Calculated properties

Mn segregant at the Σ3 (111)[1-10] STGB in bcc Mo, one solute atom per 0.69 nm² by DFT-r2SCAN (remark: this method missed its lab check) -> E_seg at the most favorable segregation site, relative to a substitutional site in bulk Mo (negative if bound) -0.56 eV